Calculated properties

rSCAN predicts that NiS [P6$_3$/mmc, No. 194] (in the NiSe lattice) has an average DOS within approximately ±0.2 eV of the Fermi level of 0.845 states/eV per atom, an average Fermi velocity of 2.436 10⁵ m/s, a spin polarisation in the vicinity of the Fermi level of -5.46 % and a highest spin magnetic moment among all atomic sites of 1.185 Bohr magnetons. As measured, unstrained NiS (hexagonal, P63/mmc) has an ordered moment of 1.7 μB (for Ni, neutron diffraction).

DFT-r2SCAN predicts that Hf$_2$CO$_2$ [I4/mmm, No. 139] (remark: doubtful) has an average DOS within approximately ±0.2 eV of the Fermi level of 0.043 states/eV per atom.

DFT (LDA) gives ordered InP$_{0.5}$Sb$_{0.5}$ [P3m1, No. 156] (pressure: 3 GPa) an average DOS within approximately ±0.2 eV of the Fermi level of 0.049 states/eV per atom.

DFT (LDA) predicts that ZrClF [P6$_3$/mmc, No. 194] has an average DOS within approximately ±0.2 eV of the Fermi level of 0.951 states/eV per atom.

PBE+D3 predicts that AuIn [Pm-3m] has an average DOS within approximately ±0.2 eV of the Fermi level of 0.446 states/eV per atom and an average Fermi velocity of 10.55 10⁵ m/s.

DFT-PBEsol predicts that CdHgSTe [P4/mmm, No. 123] has an average DOS within approximately ±0.2 eV of the Fermi level of 0.297 states/eV per atom and an average Fermi velocity of 7.183 10⁵ m/s.

revPBE gives Co$_2$PtPdSi$_2$ [P$\bar{4}$m2, No. 115] ([001] axis strained uniaxially by +1.5%) an average DOS within approximately ±0.2 eV of the Fermi level of 0.523 states/eV per atom.

rSCAN predicts that HfZrNi6 [P-6m2] has an average DOS within approximately ±0.2 eV of the Fermi level of 0.258 states/eV per atom.